DFT results

K₃SbTe₃ in P2₁3 / r2SCAN+rVV10 (remark: without LO-TO splitting) / highest Γ-point phonon frequency 171 1/cm
Eu₃AuO₆ in P1̄ / PBEsol+U (remark: without LO-TO splitting) / highest Γ-point phonon frequency 630 1/cm
Sr₂GaNbO₆ in I4/m / r²SCAN (remark: without LO-TO splitting) / highest Γ-point phonon frequency 835 1/cm
YNiGe₂ in Cmcm / r²SCAN (remark: without LO-TO splitting) / highest Γ-point phonon frequency 287 1/cm
H-type La₂Si₂O₇ / r²SCAN (remark: without LO-TO splitting) / highest Γ-point phonon frequency 1012 1/cm
Li3LaBi2 in P-3m1 / r²SCAN (remark: without LO-TO splitting) / highest Γ-point phonon frequency 348 1/cm
hexagonal ZrRuP / r²SCAN (remark: without LO-TO splitting) / highest Γ-point phonon frequency 361 1/cm
La₂Br₅ in P2₁/m / r2SCAN+rVV10 (remark: without LO-TO splitting) / highest Γ-point phonon frequency 177 1/cm
Sr3NiScO6 in C2/c / r2SCAN+U (remark: without LO-TO splitting) / highest Γ-point phonon frequency 592 1/cm
Rb2CoF4 in I4/mmm / r2SCAN+U (remark: without LO-TO splitting) / highest Γ-point phonon frequency 396 1/cm
Ba₄LuRe₂O₁₂ in R3̄m / r²SCAN (remark: without LO-TO splitting) / highest Γ-point phonon frequency 835 1/cm
ordered NiGe₀.₅Si₀.₅ in Pmc2₁ / r²SCAN (remark: without LO-TO splitting) / highest Γ-point phonon frequency 382 1/cm
K₃AsSe₃ in P2₁3 / r2SCAN+rVV10 (remark: without LO-TO splitting) / highest Γ-point phonon frequency 250 1/cm
NaBe₂(BO₃)F₂ in C2 / r²SCAN (remark: has imaginary modes; without LO-TO splitting) / highest Γ-point phonon frequency 1424 1/cm
BiAsO₄ in I4₁/a / r²SCAN (remark: without LO-TO splitting) / highest Γ-point phonon frequency 808 1/cm
α-ZnC₂O₄·2H₂O / r2SCAN+rVV10 (remark: without LO-TO splitting) / highest Γ-point phonon frequency 3502 1/cm
Ca₂LuRuO₆ in P2₁/c / r²SCAN (remark: without LO-TO splitting) / highest Γ-point phonon frequency 742 1/cm
CaLa2PdO6 in P21/c / r²SCAN (remark: without LO-TO splitting) / highest Γ-point phonon frequency 622 1/cm
LaMgFeSnO₆ in Pc / r2SCAN+U (remark: without LO-TO splitting) / highest Γ-point phonon frequency 700 1/cm
BaTa2O6 in P-31m / r²SCAN (remark: without LO-TO splitting) / highest Γ-point phonon frequency 774 1/cm
Na₅AgGe₂S₇ in C2/c / r²SCAN (remark: without LO-TO splitting) / highest Γ-point phonon frequency 415 1/cm
Ag3Sc3ZrS8 in R-3m / r²SCAN (remark: without LO-TO splitting) / highest Γ-point phonon frequency 312 1/cm
lawsonite (CaAl₂Si₂O₇(OH)₂·H₂O) in Cmcm / r²SCAN (remark: has imaginary modes; without LO-TO splitting) / highest Γ-point phonon frequency 3722 1/cm
Hg₃VS₂F₆ in C2/m / r2SCAN+U+rVV10 (remark: without LO-TO splitting) / highest Γ-point phonon frequency 614 1/cm